Simulation summary

When the (110) face of cubic WAu (Pm$\bar{3}$m, cubic) (slab thickness = 18.1 Å) is calculated with optB88-vdW, the N(E) within ~0.2 eV of E$_F$ is 1.035 states/eV per atom.

We ran DFT-LDA on the (010) face of monoclinic Sr$_2$Ag$_2$In (C2/c, monoclinic) (slab thickness = 12.2 Å) and found that its N(E) within ~0.2 eV of E$_F$ is 0.680 states/eV per atom.

We ran HISS+SOC on Nb3Rh (Fm-3m) and found that its N(E) within ~0.2 eV of E$_F$ is 0.435 states/eV per atom and its average band velocity magnitude at E$_F$ is 4.011 10⁵ m/s.

When the (11$\bar{2}$0) face of rhombohedral CoPd$_2$Ni$_4$ (R3m, rhombohedral) (slab thickness = 6.4 Å) is calculated with optPBE-vdW, the N(E) within ~0.2 eV of E$_F$ is 1.505 states/eV per atom, the spin polarization P close to the Fermi level is -72.60 % and the largest local magnetic moment (spin contribution) is 1.937 Bohr magnetons.

When the (001) face of tetragonal IrRh$_8$ (I4/mmm, tetragonal) (slab thickness = 5.7 Å) is calculated with DFT-LDA, the N(E) within ~0.2 eV of E$_F$ is 1.532 states/eV per atom.

When the (110) face of tetragonal CaMgLa$_2$ (P4/mmm, tetragonal) (slab thickness = 5.7 Å) is calculated with hybrid DFT (HSE06) (remark: doubtful), the N(E) within ~0.2 eV of E$_F$ is 0.747 states/eV per atom.

We ran r²SCAN+D3(BJ) on the (100) face of tetragonal MgCuZn$_2$Se$_4$ (I$\bar{4}$2m, tetragonal) (slab thickness = 8.4 Å) and found that its N(E) within ~0.2 eV of E$_F$ is 0.216 states/eV per atom.

We ran DFT-LDA on monoclinic ZrPtSe$_2$Te$_2$ (Cm, monoclinic) and found that its N(E) within ~0.2 eV of E$_F$ is 0.247 states/eV per atom.

We ran DFT (r2SCAN) on the (110) surface of Mn2GaGe (I4mm) (7.7 Å film) and found that its N(E) within ~0.2 eV of E$_F$ is 0.454 states/eV per atom, its spin polarization P close to the Fermi level is -15.03 % and its largest local magnetic moment (spin contribution) is 4.004 Bohr magnetons.

We ran HISS on the (001) face of monoclinic La$_2$Rh$_2$Zn (C2/c, monoclinic) (slab thickness = 11.5 Å) and found that its N(E) within ~0.2 eV of E$_F$ is 0.492 states/eV per atom.

When the (110) face of tetragonal cerium disilicide (I4$_1$/amd, tetragonal) (slab thickness = 5.7 Å) is calculated with BEEF-vdW (remark: doubtful: the average over energy may be far from the value at the Fermi level itself, and can even change the other way), the N(E) within ~0.2 eV of E$_F$ is 2.725 states/eV per atom.

We ran r²SCAN+rVV10 on the (100) face of tetragonal BaCuAlSi$_2$ (I$\bar{4}$m2, tetragonal) (slab thickness = 6.5 Å) (remark: doubtful: the average over energy may be far from the value at the Fermi level itself, and can even change the other way) and found that its N(E) within ~0.2 eV of E$_F$ is 0.398 states/eV per atom.

We ran DFT-LDA on tetragonal BaZn$_2$Sb$_2$ (P4/nmm, tetragonal) (remark: doubtful) and found that its N(E) within ~0.2 eV of E$_F$ is 0.361 states/eV per atom.

When YNiSiN (P4/nmm) is calculated with DFT-LDA, the N(E) within ~0.2 eV of E$_F$ is 0.383 states/eV per atom.

We ran DFT (PBEsol) on the (11-20) surface of AgCu3Al2 (P3m1) (5.5 Å film) (remark: doubtful: this method may have relaxed the cell to another structure than the given one) and found that its N(E) within ~0.2 eV of E$_F$ is 0.335 states/eV per atom.

When the (10-10) surface of Y3PdIn2Al3 (P-62m) (18.5 Å film) is calculated with hybrid DFT (HSE06), the N(E) within ~0.2 eV of E$_F$ is 0.394 states/eV per atom.

We ran hybrid DFT (HSE06) on the (110) face of tetragonal ScZrRuCo (P4mm, tetragonal) (slab thickness = 6.7 Å) and found that its N(E) within ~0.2 eV of E$_F$ is 0.475 states/eV per atom and its spin polarization P close to the Fermi level is -12.28 %.

We ran r²SCAN+rVV10 on the (001) face of orthorhombic Ni$_8$ZnSi$_2$ (Immm, orthorhombic) (slab thickness = 15.8 Å) and found that its N(E) within ~0.2 eV of E$_F$ is 0.887 states/eV per atom.

We ran DFT (PBEsol) on the (0001) face of trigonal Cu$_3$In$_2$ (P$\bar{3}$m1, trigonal) (slab thickness = 10.8 Å) (remark: doubtful) and found that its N(E) within ~0.2 eV of E$_F$ is 0.452 states/eV per atom.

When a (111) slab of Hf$_2$Co$_6$B (thickness t ≈ 9 Å (ordered-cell indices), Ni substitution at the outermost Co sites) is calculated with DFT (PBEsol), the N(E) within ~0.2 eV of E$_F$ is 0.619 states/eV per atom, the spin polarization P close to the Fermi level is -34.28 % and the largest local magnetic moment (spin contribution) is 0.307 Bohr magnetons.

We ran HSE12s on the (110) face of cubic CoNiZnGe (F$\bar{4}$3m, cubic) (slab thickness = 6.0 Å) (remark: doubtful) and found that its N(E) within ~0.2 eV of E$_F$ is 0.413 states/eV per atom and its spin polarization P close to the Fermi level is 9.84 %.

We ran r²SCAN+rVV10 on the (10-10) surface of Nb2CuAl3 (P63/mmc) (13.3 Å film) and found that its N(E) within ~0.2 eV of E$_F$ is 0.434 states/eV per atom.

We ran MVS on cubic RhZnSb (F$\bar{4}$3m, cubic) and found that its N(E) within ~0.2 eV of E$_F$ is 0.481 states/eV per atom and its average band velocity magnitude at E$_F$ is 8.701 10⁵ m/s.

When GdPdSb2 (P4/nmm) is calculated with DFT (PBEsol), the N(E) within ~0.2 eV of E$_F$ is 0.719 states/eV per atom, the spin polarization P close to the Fermi level is -14.52 % and the largest local magnetic moment (spin contribution) is 6.963 Bohr magnetons.

We ran HISS+SOC on a (001) slab of La$_3$Ga$_2$Ge$_4$ (thickness t ≈ 8 Å (ordered-cell indices), In substitution at the outermost Ga sites) and found that its N(E) within ~0.2 eV of E$_F$ is 0.396 states/eV per atom.

We ran DFT (PBEsol) on a (001) film of Ba3Ag2Sn2 (about 8 Å thick (on the ordered crystal's own axes), with Pb for the outermost Sn) and found that its N(E) within ~0.2 eV of E$_F$ is 1.033 states/eV per atom.

We ran vdW-DF-cx on rhombohedral Co$_2$AgCu (R3m, rhombohedral) and found that its N(E) within ~0.2 eV of E$_F$ is 0.623 states/eV per atom, its average band velocity magnitude at E$_F$ is 4.539 10⁵ m/s, its spin polarization P close to the Fermi level is -50.06 % and its largest local magnetic moment (spin contribution) is 1.667 Bohr magnetons.

When tetragonal HfPd$_2$Si$_2$ (I4/mmm, tetragonal) is calculated with DFT-LDA, the N(E) within ~0.2 eV of E$_F$ is 0.504 states/eV per atom.

We ran hybrid DFT (HSE06) on a (110) slab of Hf$_2$Pt$_3$Pd (t ≈ 7 Å, outermost Pd atoms replaced with Rh) and found that its N(E) within ~0.2 eV of E$_F$ is 0.483 states/eV per atom.

When a (100) slab of Au$_2$Cu$_8$Ge (thickness t ≈ 13 Å (ordered-cell indices), Pt substitution at the outermost Au sites) is calculated with DFT (PBEsol), the N(E) within ~0.2 eV of E$_F$ is 0.362 states/eV per atom.

When the (11-20) surface of Zr4InGeN2 (P-6m2) (6.5 Å film) is calculated with DFT (PBEsol), the N(E) within ~0.2 eV of E$_F$ is 0.580 states/eV per atom.

We ran HSE12 on the (100) face of tetragonal CaInAs (P4/nmm, tetragonal) (slab thickness = 12.5 Å) and found that its N(E) within ~0.2 eV of E$_F$ is 0.235 states/eV per atom.